Calculated properties

Co₂P₂O₇ [P1̄]
functional: r2SCAN+U
mean Bader charge (Co): 1.50 e
mean Bader charge (P): 3.91 e
mean Bader charge (O): -1.54 e

Fe-Co-Pt compound FeCo₆Pt [C2/m]
functional: DFT (r2SCAN)
mean Bader basin volume (Fe): 10.8 Å³
mean Bader basin volume (Co): 10.8 Å³
mean Bader basin volume (Pt): 17.2 Å³

ordered Sr₀.₂₅Ca₀.₇₅TiO₃ [Pm]
functional: DFT (r2SCAN)
electron effective mass: 0.91 electron masses

B3 AlP
functional: r2SCAN + spin-orbit coupling
valence split off energy: 0.058 eV
valence spin splitting: 0.00 meV
conduction spin splitting: 0.00 meV

V-Ni-Pt compound V₂Ni₈Pt [C2/m]
functional: DFT (r2SCAN)
site moments (V): -0.15 μB
site moments (Pt): 0.10 μB

Tm-Ni-Al compound Tm₂Ni₂Al [Immm]
functional: DFT (r2SCAN)
permittivity at 633 nm (ε1): -2.8
permittivity at 633 nm (ε2): 18

RbCu2Br3 [Cmcm]
functional: r2SCAN+rVV10
bulk modulus: 20 GPa

vanadium germanide VGe₂ [I4/mmm]
functional: DFT (r2SCAN)
permittivity at 633 nm (ε1): 14
permittivity at 633 nm (ε2): 21